Calculations on NbPt2S2Te4 (P3m1) (+1% biaxial strain in the (0001) plane) with LDA yield a DOS within ~0.2 eV of EF of 0.588 states/eV per atom.
Calculations on orthorhombic ordered GaP0.75Sb0.25 (Amm2, No. 38) with LDA (remark: without LO-TO splitting) yield a highest optical phonon frequency at Γ of 364 cm^-1.
With GGA-PBEsol, we obtain for tetragonal NiCoFe2 (P4/mmm, No. 123) (uniaxial strain ∥ [100]: -0.75%) a net magnetic moment μ of 1.78 μB/atom.
Calculations on rhombohedral ordered SnSi1.5Ge0.5C2 (R3m, No. 160) with rev-vdW-DF2 yield an a-axis length of 3.186 Å, a unit-cell edge length c of 50.61 Å, a density of 4.952 g/cm³, an average nearest-neighbor distance ⟨dNN⟩ of 2.024 Å, a shortest Sn–X distance (X in the first shell) of 2.079 Å and a longest center-to-vertex distance in the Sn coordination polyhedron of 2.275 Å.